Computed values

FeCu2In4 in #139 by r2SCAN+rVV10 (remark: not the ground state) => DOS near E_F (about ±0.2 eV) 0.303 states/eV per atom, spin polarization near E_F -13.93 %, maximum local spin moment 2.223 μ_B